WC run on BaGa3Al (I4mm), (100) surface, 6.8 Å film (remark: doubtful: it includes the strain energy of another functional's geometry) finished: E_surf = 0.8 J m⁻²
hybrid DFT (HSE06) run on Cd1 Cs1 N3 O6 (R3, no. 146), neutral vacant N site (Va_N), 33-atom cell finished: calculated widest DOS gap near the Fermi level E_F = 2.951 eV, calculated E_gap (HOMO-LUMO) = 2.951 eV, total magnetization of the cell = 1 Bohr magnetons, maximum site-projected spin moment = 0.368 Bohr magnetons
DFT (r2SCAN) run on Mg1 Ni1 Pd1 Sc1 (F-43m, no. 216), neutral vacant Mg site (Va_Mg), 32-atom cell finished: average outward displacement of the defect's nearest neighbors = 0.014 Å, maximum displacement of a host atom from its unrelaxed position = 0.056 Å
DFT (r2SCAN) run on Ag1 Ga5 Mg4(110) surface (P4/mmm, no. 123), 4.2 Å film finished: E_surf = 0.7 J m⁻²
DFT (PBEsol) run on B1 Cu1 Sc1 (Cmcm, no. 63) finished: lowest ω_opt(Γ) (< 0 if imaginary) = 140.4 cm^-1
r²SCAN+SOC run on Al1 Mg2 Pd5(100) surface (Pbam, no. 55), 10.8 Å film (remark: doubtful: it includes the strain energy of another functional's geometry) finished: E_surf = 1.6 J m⁻²
r²SCAN+SOC run on Ba1 Ga1 In2(010) surface (Amm2, no. 38), 10.1 Å film (remark: doubtful: it includes the strain energy of another functional's geometry) finished: E_surf = 0.5 J m⁻²
DFT (PBEsol) run on Ge1 Rh1 Ru1 Ta1 (I-4m2, no. 119) finished: elastic stiffness constant C13 = 202.3 GPa, elastic stiffness constant C33 = 381.6 GPa, elastic stiffness constant C44 = 56.00 GPa, ν_H = 0.401
DFT (PBEsol) run on Cd1 Cu2 S3 Se1 Si1 (Cm, no. 8) finished: transverse sound velocity v_t of the polycrystalline aggregate = 2.490 km s⁻¹, elastic Debye temperature θ_D = 309.7 K
rVV10 run on P2 S4 Zr5 (R-3m, no. 166), substitutional Se on the P site (Se_P), 1 in 6 finished: energy of substitution = 0.6 eV
r²SCAN+rVV10 run on C1 N4 Ti5(110) surface (I4/mmm, no. 139), 8.4 Å film finished: N(E) within ~0.2 eV of E_F = 0.388 states/eV per atom
hybrid DFT (HSE06) run on trigonal silver fulminate (AgNCO) (R-3, no. 148), substitutional Se on the O site (Se_O), 1 in 6 finished: calculated widest DOS gap near the Fermi level E_F = 3.162 eV, calculated E_gap (HOMO-LUMO) = 3.162 eV